Computed values

perovskite (SrZrO3)_8 cell with 1 O missing and Ca occupying 1 of the Zr positions, lowest-energy config. found, stress = 0, SG P1, pseudocubic a ≤ b ≤ c, single domain, 0 K, const. strain
functional: LDA
remark: not checked against measurements; the cell is polar, so this may be a frozen ferroelectric's response
large-signal εr (E ∥ a, ±1 MV/cm): 40.3
induced polarization along the a axis at 1 MV/cm for the stiffer field polarity: 3.18 μC cm⁻²
volumetric energy density on charging to 1 MV cm⁻¹ in the dielectrically stiffer sense along a: 1.53 J/cm³
field-induced polarization along a at 1 MV/cm (softer sense): 3.78 μC cm⁻²
a-axis stored energy density U at 1 MV/cm for the softer polarity: 1.93 J/cm³

rutile-structured TiO2 with Ti-site co-substitution of 1 Er and 1 Ta per 16-f.u. supercell, Cm symmetry, lowest in energy of the configurations tested, zero-stress cell, axes as in ideal rutile (a ≤ b), single domain at constant strain and 0 K
functional: r²SCAN+rVV10 with PBEsol's Born charges and ε∞
remark: this method missed its lab check; the rutile cell can't hold a distortion that may lower it; functionals disagree on how polar it is; the cell is polar, so this may be a frozen ferroelectric's response; undoped rutile TiO2 comes out much too soft
b-axis large-signal dielectric constant κ for a ±1 MV/cm field swing: 233
induced polarization ΔPb at 1 MV/cm (E ∥ b, polarity with the weaker response): 20.42 μC cm⁻²
stored energy density U under an electric field of 1 MV/cm in the less polarizable sense along b: 8.16 J/cm³
change in polarization on applying 1 MV/cm along the softer of the ±b directions: 20.65 μC cm⁻²
energy stored per unit volume in a 1 MV/cm field along the softer of the ±b directions: 8.11 J/cm³

perovskite (SrZrO3)_8 cell with 1 Sr missing and W occupying 1 of the Zr positions, lowest-energy config. found, stress = 0, SG P1, pseudocubic a ≤ b ≤ c, single domain, 0 K, const. strain
functional: GGA-PBEsol
remark: not checked against measurements; the cell is polar, so this may be a frozen ferroelectric's response
large-signal εr (E ∥ a, ±1 MV/cm): 55.1
induced polarization along the a axis at 1 MV/cm for the stiffer field polarity: 4.36 μC cm⁻²
volumetric energy density on charging to 1 MV cm⁻¹ in the dielectrically stiffer sense along a: 2.07 J/cm³
field-induced polarization along a at 1 MV/cm (softer sense): 5.21 μC cm⁻²
a-axis stored energy density U at 1 MV/cm for the softer polarity: 2.61 J/cm³

Sc-doped BaZrO3 perovskite with 1 Sc on Zr sites and 1 interstitial hydrogen per 8 f.u., most favorable arrangement found, cell and ions relaxed, space group Pm, pseudo-cubic axes with a ≤ b ≤ c, monodomain fixed-strain response at 0 K
functional: GGA-PBEsol
remark: not checked against measurements
b-axis large-signal dielectric constant κ for a ±1 MV/cm field swing: 53.4
induced polarization ΔPb at 1 MV/cm (E ∥ b, polarity with the weaker response): 4.57 μC cm⁻²
stored energy density U under an electric field of 1 MV/cm in the less polarizable sense along b: 2.26 J/cm³
change in polarization on applying 1 MV/cm along the softer of the ±b directions: 4.70 μC cm⁻²
energy stored per unit volume in a 1 MV/cm field along the softer of the ±b directions: 2.34 J/cm³

rock-salt MgO with 1 Cd for Mg in 16 formula units, stress-free, space group Im-3m, pseudocubic axes a ≤ b ≤ c, single domain at 0 K and fixed strain
functional: GGA-PBEsol
remark: not checked against measurements; r2SCAN+rVV10 misses the rise in permittivity seen in real (Be,Mg)O films
secant permittivity along c between ±1 MV/cm: 11.2
induced dipole moment per unit volume along c in a 1 MV/cm field: 0.91 μC cm⁻²
stored energy density U under an electric field of 1 MV/cm along c: 0.45 J/cm³

rock-salt MgO with 2 Zr for Mg and 2 Mg vacancies per 16 formula units, lowest-energy arrangement found, stress-free, space group C2/m, pseudocubic axes with a ≤ b ≤ c, single domain at 0 K, clamped strain
functional: GGA-PBEsol
remark: not checked against measurements; r2SCAN+rVV10 misses the rise in permittivity seen in real (Be,Mg)O films
secant permittivity along c between ±1 MV/cm: 14.7
induced dipole moment per unit volume along c in a 1 MV/cm field: 1.22 μC cm⁻²
stored energy density U under an electric field of 1 MV/cm along c: 0.61 J/cm³

perovskite-structured PbTiO3, P1 film in (110) orientation, epitaxial strain η = 0%, pseudocubic axes chosen so that a ≤ b, one domain, lattice vectors held fixed, T = 0 K
functional: GGA-PBEsol
remark: the same calculation in r2SCAN+rVV10 missed its lab check; the cell is polar, so this may be a frozen ferroelectric's response
large-signal out-of-plane permittivity over ±1 MV/cm: 92.1
out-of-plane ΔP at 1 MV/cm (stiffer polarity): 7.21 μC cm⁻²
stored energy density U (E = 1 MV/cm, out of plane, stiffer polarity): 3.50 J/cm³

rock-salt MgO with 4 Al for Mg and 2 Mg vacancies per 16 formula units, lowest-energy arrangement found, stress-free, space group C2/m, pseudocubic axes with a ≤ b ≤ c, single domain at 0 K, clamped strain
functional: GGA-PBEsol
remark: not checked against measurements; r2SCAN+rVV10 misses the rise in permittivity seen in real (Be,Mg)O films
large-signal εr (E ∥ a, ±1 MV/cm): 32.6
electric-field-induced polarisation in the a direction at 1 MV/cm: 2.80 μC cm⁻²
Wst (1 MV/cm, E ∥ a): 1.36 J/cm³

perovskite (BaZrO3)_8 cell with 1 O missing and Zn occupying 1 of the Zr positions, Cm symmetry, lowest in energy of the configurations tested, zero-stress cell, axes apc ≤ bpc ≤ cpc, single domain at constant strain and 0 K
functional: GGA-PBEsol
remark: not checked against measurements; the cell is polar, so this may be a frozen ferroelectric's response
secant permittivity along c between ±1 MV/cm: 49.4
dielectric polarization induced by a c-axis bias of 1 MV/cm of the stiffer polarity: 4.23 μC cm⁻²
energy-storage density W at E = 1 MV/cm (E ∥ c, stiffer polarity): 2.09 J/cm³
P(1 MV/cm) − P(0) along c in the softer sense: 4.35 μC cm⁻²
ESD at 1 MV/cm (along c, softer polarity): 2.16 J/cm³

8-formula-unit perovskite BaTiO3 cell containing 2 Gd in place of Ba and 1 vacant Ba site, lowest-energy arrangement found, stress-free, space group P4mm, pseudocubic axes with a ≤ b ≤ c, single domain at 0 K, clamped strain
functional: r²SCAN+rVV10 with PBEsol's Born charges and ε∞
remark: this method missed its lab check; functionals give different forms of the perovskite cell; the cell is polar, so this may be a frozen ferroelectric's response
b-axis large-signal dielectric constant κ for a ±1 MV/cm field swing: 58.9
induced dielectric polarization P_ind (E ∥ b, 1 MV/cm): 5.12 μC cm⁻²
stored energy density U under an electric field of 1 MV/cm along b: 2.54 J/cm³

Ba4Ti3O10 in the Ruddlesden-Popper structure, (001) film at +2% biaxial strain, space group Fmm2, the ideal Ruddlesden-Popper cell's axes a ≤ b, single domain at 0 K and fixed strain
functional: GGA-PBEsol
remark: the same calculation in r2SCAN+rVV10 missed its lab check; the cell is polar, so this may be a frozen ferroelectric's response
large-signal out-of-plane permittivity over ±1 MV/cm: 29.9
induced OOP polarization at a bias field of 1 MV/cm: 2.56 μC cm⁻²
stored energy density U (E = 1 MV/cm, out of plane): 1.28 J/cm³

rutile TiO2 with 1 Er for Ti and 1 F for O in 8 formula units, lowest arrangement found, stress-free, space group Cm, the ideal rutile cell's axes a ≤ b, single domain at 0 K and fixed strain
functional: GGA-PBEsol
remark: the same calculation in r2SCAN+rVV10 missed its lab check; functionals disagree on how polar it is; undoped rutile TiO2 comes out much too soft
b-axis large-signal dielectric constant κ for a ±1 MV/cm field swing: 67.5
change in polarization on applying 1 MV/cm along the softer of the ±b directions: 5.89 μC cm⁻²
energy stored per unit volume in a 1 MV/cm field along the softer of the ±b directions: 2.90 J/cm³

rock-salt MgO with 1 Ti for Mg and 1 Mg vacancy in 16 formula units, lowest arrangement found, stress-free, space group I4/mmm, pseudocubic axes a ≤ b ≤ c, single domain at 0 K and fixed strain
functional: GGA-PBEsol
remark: not checked against measurements; r2SCAN+rVV10 misses the rise in permittivity seen in real (Be,Mg)O films
b-axis large-signal dielectric constant κ for a ±1 MV/cm field swing: 14.2
induced dielectric polarization P_ind (E ∥ b, 1 MV/cm): 1.17 μC cm⁻²
stored energy density U under an electric field of 1 MV/cm along b: 0.58 J/cm³

perovskite-structured KNbO3, (111) film, ε_biax = +2%, Cm, pseudocubic axes ordered a ≤ b ≤ c, single domain, T = 0 K, constant strain
functional: r²SCAN+rVV10 with PBEsol's Born charges and ε∞
remark: this method missed its lab check
large-signal out-of-plane permittivity over ±1 MV/cm: 29.6
out-of-plane ΔP at 1 MV/cm (stiffer polarity): 2.53 μC cm⁻²
stored energy density U (E = 1 MV/cm, out of plane, stiffer polarity): 1.25 J/cm³

8-formula-unit perovskite BaZrO3 cell containing 2 Y in place of Ba and 1 vacant Ba site, lowest-energy ordering among those sampled, stress-free, SG Pmm2, pseudocubic lattice parameters a ≤ b ≤ c, single domain at 0 K under clamped (fixed-strain) conditions
functional: r²SCAN+rVV10 with PBEsol's Born charges and ε∞
remark: not checked against measurements; the cell is polar, so this may be a frozen ferroelectric's response
secant permittivity along c between ±1 MV/cm: 32.8
induced dipole moment per unit volume along c in a 1 MV/cm field: 2.82 μC cm⁻²
stored energy density U under an electric field of 1 MV/cm along c: 1.41 J/cm³

perovskite CaTiO3 doped with La and K on the Ca site (1 and 1 per 8 formula units, respectively), lowest arrangement found, stress-free, space group R3, pseudocubic axes a ≤ b ≤ c, single domain at 0 K and fixed strain
functional: r²SCAN+rVV10 with PBEsol's Born charges and ε∞
remark: this method missed its lab check; the perovskite cell's tilts and polarity may come from its cation order; seems to include a switch that may be irreversible; the cell is polar, so this may be a frozen ferroelectric's response; r2SCAN+rVV10 overestimates undoped CaTiO3's permittivity
secant permittivity along c between ±1 MV/cm: 329
dielectric polarization induced by a c-axis bias of 1 MV/cm of the stiffer polarity: 8.56 μC cm⁻²
energy-storage density W at E = 1 MV/cm (E ∥ c, stiffer polarity): 3.82 J/cm³
P(1 MV/cm) − P(0) along c in the softer sense: 49.50 μC cm⁻²
ESD at 1 MV/cm (along c, softer polarity): 3.72 J/cm³